Compound & Case & Method & Remark & Result \\
\hline
the reaction SiH3SiH2SiH2* → SiH2SiH2* + SiH3* on Co/Si-terminated CoSi(100) & - & r²SCAN+rVV10//rev-vdW-DF2 & not checked against measurements; an adsorbate has partly split; the slab's lower magnetic state isn't used & reaction energy at infinite separation of the adsorbed species 0.00 eV \\
diamond (carbon) & Cr$_{i}$, in the growth that favours it most, with chemical potentials relative to the elements of -0.08 eV for Cr & r²SCAN with HSE06 band edges & a lower state may be missing; an unsure finite-size correction; not checked against measurements & defect formation energy at the valence band maximum (q = +2) 13.56 eV \\
isolated system of one neutral krypton atom and one neutral strontium atom & lowest electronic state found, head-on collision, by centre-of-mass energy & scalar-relativistic MP2 & not checked against measurements & minimum interatomic separation R$_{min}$ in a collision at 1 eV 2.643 angstrom; minimum interatomic separation R$_{min}$ in a collision at 3 eV 2.274 angstrom; minimum interatomic separation R$_{min}$ in a collision at 10 eV 1.900 angstrom; minimum interatomic separation R$_{min}$ in a collision at 30 eV 1.559 angstrom; minimum interatomic separation R$_{min}$ in a collision at 300 eV 0.891 angstrom; minimum interatomic separation R$_{min}$ in a collision at 1000 eV 0.629 angstrom \\
Al$_{2}$O$_{3}$ glass & one H2 molecule, at one cell's bottleneck, in a ring of 5 Al and 5 O atoms, centred 1.77 Å from the nearest atom of the undisturbed glass, closest contact H to O 1.76 Å, at the transition state & r²SCAN+rVV10 & a learned potential made the glass & net charge of the molecule from Bader analysis -0.08 e; molecular bond length d 0.761 angstrom; largest atomic displacement u$_{max}$ (glass atoms only) 0.29 angstrom; energy cost of deforming the glass 0.38 eV \\
Si$_{2}$H$_{6}$* + Cl* → SiH$_{3}$SiH$_{2}$* + HCl* on Rh(111) predosed to 6.0 Cl per nm² & 1.01 nm² cell & harmonic transition-state theory on r²SCAN+rVV10//rev-vdW-DF2 & the same calculation in rev-vdW-DF2 missed its lab check on clean surfaces' barriers; a bond is so stretched that an adsorbate may be little more than its pieces; an adsorbed state may be short-lived; the path may rise further; only an estimate, as no saddle converged; the slab's lower magnetic state isn't used & log10 of the reverse reaction rate per site in s⁻¹ at unit coverages and 300 °C -14.3 \\
a-InGaZnO$_{4}$ obtained at a quenching rate of 3 K ps⁻¹ & O atom (bonded to 1 In, 1 Ga and 1 Zn at 1.87 to 2.15 Å), defect-free, quenched sample 3 & r²SCAN with semicore states & such values missed their lab check; a learned potential made the glass & nuclear quadrupole coupling constant C_Q of ¹⁷O 5.33 MHz \\
amorphous Si3N4 with 4.3 NH2 and 4.3 NH per nm² & reaction N-H* + GeCl4 → N-GeCl3* + HCl, 1.16 nm² cell & r²SCAN+rVV10 & its edge-sharing tetrahedra may be unusually reactive; one patch of a glass that a learned potential made; the slab has a lower form & d(Ge–N) of the new bond in the product 1.78 angstrom \\
three-coordinated Si defect (2 × Si, 1 × O neighbors) near the interface of Si(001) with a SiO$_{2}$/HfO$_{2}$ stack, SiO$_{2}$ next to the Si & 0.5 Å into the Si from interface 4, the lower (001) face of Si against SiO2, total charge 0, reaction: Si-H + H2S → Si-SH + H2 & HISS & one path at one site in one model; the products have a lower arrangement; not checked against measurements & final-state energy relative to the isolated neutral passivated site and gas-phase H$_{2}$S 0.24 eV \\
interstitial H in amorphous In-Ga-Zn oxide (In:Ga:Zn = 5:1:3) & mean over sites & DD-PBE0 & a learned potential made the glass; not checked against measurements; some of its traps are shallow in r2SCAN, and may ionise in a larger cell & energy difference at charge -1 (hydroxyl next to two trapped electrons minus hydride) -0.51 eV \\
dangling bond on an As atom bonded to one Al, one Ga and one In, near the interface of Al$_2$O$_3$ with As-terminated In$_{0.5}$Ga$_{0.5}$As(001) & 1.0 Å into the In0.5Ga0.5As from interface 2, the lower As-terminated (001) face of In0.5Ga0.5As against Al2O3, total charge 0, reaction: As• + NH3 → As-NH2 + H & r²SCAN+rVV10 & one path at one site in one model; the bonds that change differ from those named; the released atom ends up bonded, not free; not checked against measurements & forward energy barrier 0.98 eV; reverse barrier 1.33 eV; energy of reaction (final minus initial state) -0.34 eV \\
gas-phase dissociation Ge(hmds)⁻ → Ge + hmds⁻ & hmds: bis(trimethylsilyl)amido & ωB97M-V//ωB97X-D3(BJ) & not checked against measurements; an atom's spin-orbit lowering may be too small & dissociation energy (T = 0 K) 1.92 eV \\
wurtzite Ga$_{0.75}$Sc$_{0.25}$N alloyed with Gd at 16.7% of the cation sites & stress-free, one quasi-random Ga28Sc12Gd8N48 cell, lowest unconstrained path found for polarization reversal in 48 formula units & r²SCAN+rVV10 & not checked against measurements & polarisation switching barrier 60.2 meV per formula unit \\